AlAuS₂ (P4₂/m) was studied in GGA-PBEsol, where its volume equals 25.2 Å³ per atom. Within GGA-PBEsol, Mg₂GeS₂Te (Cm) is found to have a volume of 20.6 Å³ per atom. Within GGA-PBEsol, AlLu₃N (Pm3̄m) is found to have a volume of 19.2 Å³ per atom. Zr2V3Ir (R-3m) was studied in r²SCAN, where its volume equals 16.5 Å³ per atom. Within HSE, InGa2AlO6 (R-3) is found to have a volume of 10.5 Å³ per atom. Within PET-OMat-S (machine-learned potential), AlKSeS (C2) is found to have a volume of 29.8 Å³ per atom. Within MACE-MPA-0 (machine-learned potential), Rb2RuI6 (Fm-3m) is found to have a volume of 42.0 Å³ per atom. Within HSE, Mg2TeS (Cmmm) is found to have a volume of 28.9 Å³ per atom.